{"compound": "TaNbN", "space_group": "P31m", "system": "F substituting for N (site 2 of 2), 1 in 9", "method": "TPSS", "density of states within about 0.4 eV of the Fermi level [states/eV per atom]": 0.471}
{"compound": "cobalt copper silicide (CoCuSi4)", "space_group": "R-3m", "method": "LDA", "density of states within about 0.4 eV of the Fermi level [states/eV per atom]": 0.300}